formula & case & functional & remark & core-level Zr 3d5/2 binding energy (from the vacuum level of the adsorbate-free surface, calibrated to one measured line) [eV] \\
\hline
hydroxylated monoclinic ZrO2(-111), with 4.5 bridging OH per nm² & surface Zr atom (bonded to 6 O, and to N of the adsorbate; 1.4 Å below the adsorbate-free surface's top heavy atom) beside intact adsorbed Zr(NMe2)4, coverage 0.75 per nm² & r2SCAN ΔSCF on r2SCAN+rVV10 geometries & its lab check passed, but had no case like this; its calibration, in a metal, may not carry over; a bond of the surface opens; less sure for a transition metal in a compound & 186.01 \\